Computed values

* VWPd$_{6}$ [#187]: r2SCAN average volume per atom 14.7 Å3/atom
* Rb2PuSnTe4 [P2/m]: r²SCAN+rVV10 average volume per atom 37.8 Å3/atom
* CaZnMnF$_{6}$ [#163]: r²SCAN+U average volume per atom 13.0 Å3/atom
* MgPd$_{2}$Au [#225]: r2SCAN average volume per atom 16.0 Å3/atom